{"compound": "Sc2BiSe", "space_group": "R-3m", "method": "r2SCAN, for the best-conducting or the mean polarisation", "remark": "above a zero of ε1 at 1.24 eV that is too damped to count", "lowest plasmon energy (best-conducting or mean polarization) [eV]": 16.27}
{"compound": "rhombohedral La2PtAl6Ge4 (lanthanum platinum aluminum germanide)", "space_group": "No. 166", "method": "r2SCAN, for the best-conducting or the mean polarisation", "remark": "above a zero of ε1 at 0.84 eV that is too damped to count", "lowest plasmon energy (best-conducting or mean polarization) [eV]": 14.91}
{"compound": "ZrSi2-type HfGe2", "method": "r2SCAN+rVV10, for the best-conducting or the mean polarisation", "remark": "above a zero of ε1 at 0.93 eV that is too damped to count", "lowest plasmon energy (best-conducting or mean polarization) [eV]": 18.50}
{"compound": "B2 YMg", "method": "r2SCAN, for the best-conducting or the mean polarisation", "remark": "above a zero of ε1 at 1.05 eV that is too damped to count", "lowest plasmon energy (best-conducting or mean polarization) [eV]": 4.45}
{"compound": "trigonal HgSb2 (mercury antimonide)", "space_group": "No. 164", "method": "r2SCAN+rVV10, for the best-conducting or the mean polarisation", "remark": "above a zero of ε1 at 1.04 eV that is too damped to count", "lowest plasmon energy (best-conducting or mean polarization) [eV]": 14.53}
{"compound": "monoclinic ZrTiC (zirconium titanium carbide)", "space_group": "No. 12", "method": "r2SCAN, for the best-conducting or the mean polarisation", "remark": "above a zero of ε1 at 1.94 eV that is too damped to count", "lowest plasmon energy (best-conducting or mean polarization) [eV]": 17.06}
{"compound": "tetragonal Sr-La-Bi compound SrLaBi", "space_group": "No. 139", "method": "r2SCAN, for the best-conducting or the mean polarisation", "remark": "above a zero of ε1 at 1.35 eV that is too damped to count", "lowest plasmon energy (best-conducting or mean polarization) [eV]": 10.62}
{"compound": "hexagonal Ca-Cu-Ga compound Ca2Cu3Ga6", "space_group": "No. 189", "method": "r2SCAN, for the best-conducting or the mean polarisation", "remark": "above a zero of ε1 at 0.59 eV that is too damped to count", "lowest plasmon energy (best-conducting or mean polarization) [eV]": 13.48}
{"compound": "Zr3Te2", "space_group": "I4/mmm", "method": "r2SCAN, for the best-conducting or the mean polarisation", "remark": "above a zero of ε1 at 0.82 eV that is too damped to count", "lowest plasmon energy (best-conducting or mean polarization) [eV]": 17.73}
{"compound": "orthorhombic NaBa2O (sodium barium oxide)", "space_group": "No. 67", "method": "r2SCAN, for the best-conducting or the mean polarisation", "lowest plasmon energy (best-conducting or mean polarization) [eV]": 3.09}
{"compound": "tetragonal V5SiB2", "space_group": "No. 140", "method": "r2SCAN, for the best-conducting or the mean polarisation", "remark": "above a zero of ε1 at 0.42 eV that is too damped to count", "lowest plasmon energy (best-conducting or mean polarization) [eV]": 22.36}
{"compound": "tetragonal Ir-Sn compound Ir5Sn7", "space_group": "No. 107", "method": "r2SCAN, for the best-conducting or the mean polarisation", "remark": "above a zero of ε1 at 0.56 eV that is too damped to count", "lowest plasmon energy (best-conducting or mean polarization) [eV]": 17.23}
{"compound": "rhombohedral Hf-Fe-Al compound Hf2FeAl3", "space_group": "No. 166", "system": "wavelength: 633, thickness: 10", "method": "r2SCAN, for the best-conducting or the mean polarisation", "remark": "above a zero of ε1 at 1.18 eV that is too damped to count", "lowest plasmon energy (best-conducting or mean polarization) [eV]": 18.04}
{"compound": "VFe2AlB4", "space_group": "Pmmm", "method": "r2SCAN, for the best-conducting or the mean polarisation", "remark": "above a zero of ε1 at 0.59 eV that is too damped to count", "lowest plasmon energy (best-conducting or mean polarization) [eV]": 23.87}
{"compound": "Heusler Co2FeSn", "method": "r2SCAN, for the best-conducting or the mean polarisation", "lowest plasmon energy (best-conducting or mean polarization) [eV]": 1.14}
{"compound": "hexagonal Ta-Al compound Ta4Al3", "space_group": "No. 191", "method": "r2SCAN, for the best-conducting or the mean polarisation", "remark": "above a zero of ε1 at 1.12 eV that is too damped to count", "lowest plasmon energy (best-conducting or mean polarization) [eV]": 19.75}
{"compound": "tetragonal Hf6Sn2O (hafnium tin oxide)", "space_group": "No. 128", "method": "r2SCAN, for the best-conducting or the mean polarisation", "remark": "above a zero of ε1 at 0.40 eV that is too damped to count", "lowest plasmon energy (best-conducting or mean polarization) [eV]": 16.78}
{"compound": "tetragonal Sm-Zr-Sn compound SmZrSn", "space_group": "No. 139", "method": "r2SCAN, for the best-conducting or the mean polarisation", "remark": "above a zero of ε1 at 0.92 eV that is too damped to count", "lowest plasmon energy (best-conducting or mean polarization) [eV]": 14.12}
{"compound": "orthorhombic Sc-Zr-Ga compound Sc5Zr5Ga6", "space_group": "No. 38", "method": "r2SCAN, for the best-conducting or the mean polarisation", "remark": "above a zero of ε1 at 0.42 eV that is too damped to count", "lowest plasmon energy (best-conducting or mean polarization) [eV]": 15.06}
{"compound": "τ-MnAl", "space_group": "P4/mmm", "method": "r2SCAN, for the best-conducting or the mean polarisation", "remark": "above a zero of ε1 at 2.15 eV that is too damped to count", "lowest plasmon energy (best-conducting or mean polarization) [eV]": 17.49}
{"compound": "orthorhombic Hf3TaN2 (hafnium tantalum nitride)", "space_group": "No. 63", "method": "r2SCAN, for the best-conducting or the mean polarisation", "remark": "above a zero of ε1 at 1.72 eV that is too damped to count", "lowest plasmon energy (best-conducting or mean polarization) [eV]": 18.84}
{"compound": "tetragonal La-Tl-Sn compound LaTlSn2", "space_group": "No. 123", "method": "r2SCAN+rVV10, for the best-conducting or the mean polarisation", "lowest plasmon energy (best-conducting or mean polarization) [eV]": 11.97}
{"compound": "orthorhombic Ca-Cu-Sn compound CaCuSn", "space_group": "No. 44", "method": "r2SCAN, for the best-conducting or the mean polarisation", "remark": "above a zero of ε1 at 1.33 eV that is too damped to count", "lowest plasmon energy (best-conducting or mean polarization) [eV]": 12.78}
{"compound": "tetragonal Y3CSb", "space_group": "No. 127", "method": "r2SCAN, for the best-conducting or the mean polarisation", "remark": "above a zero of ε1 at 0.79 eV that is too damped to count", "lowest plasmon energy (best-conducting or mean polarization) [eV]": 14.90}